harmonic transition-state theory on optB88-vdW//rev-vdW-DF2 predicts that the reaction SiCl* + H* → HCl* + Si* on Si-terminated TaSi2(10-12) (remark: the same calculation in rev-vdW-DF2 missed its lab check on barriers) has a log10 of the forward rate constant in s⁻¹ (200 °C, per site at unit coverages) of -5.7, a log10 of the forward rate constant in s⁻¹ (300 °C, per site at unit coverages) of -2.4, a log10 of the forward rate constant in s⁻¹ (400 °C, per site at unit coverages) of -0.1 and a log10 of the backward rate constant in s⁻¹ (300 °C, per site at unit coverages) of 7.3. harmonic transition-state theory on optB88-vdW//rev-vdW-DF2 gives the reaction SiCl2CH3* → CH3* + SiCl2* on Si-terminated ZrSi2(021) (axes c < a < b) (remark: the same calculation in rev-vdW-DF2 missed its lab check on barriers) a log10 of the forward rate constant in s⁻¹ (200 °C) of -5.1, a log10 of the forward rate constant in s⁻¹ (300 °C) of -2.1, a log10 of the forward rate constant in s⁻¹ (400 °C) of 0.1 and a log10 of the backward rate constant in s⁻¹ (300 °C, per site at unit coverages) of -3.5. harmonic transition-state theory on r2SCAN+rVV10//rev-vdW-DF2 gives the reaction MoHCp(CO)* → MoH(Cp)* + CO* on Mo(110) (remark: the same calculation in rev-vdW-DF2 missed its lab check on barriers; only an estimate, as no saddle converged; further bonds break past the saddle) a log10 of the forward rate constant in s⁻¹ (200 °C) of 3.2, a log10 of the forward rate constant in s⁻¹ (300 °C) of 5.0, a log10 of the forward rate constant in s⁻¹ (400 °C) of 6.3 and a log10 of the backward rate constant in s⁻¹ (300 °C, per site at unit coverages) of 9.5. harmonic transition-state theory on RPBE//rev-vdW-DF2 gives Mo(NH₂)(CO)* decomposition to Mo(NH)(CO)* + H* over Mo/N-terminated β-Mo₂N(001) a log10 of the forward rate constant in s⁻¹ (200 °C) of -1.9, a log10 of the forward rate constant in s⁻¹ (300 °C) of 0.7, a log10 of the forward rate constant in s⁻¹ (400 °C) of 2.6 and a log10 of the backward rate constant in s⁻¹ (300 °C, per site at unit coverages) of 1.4.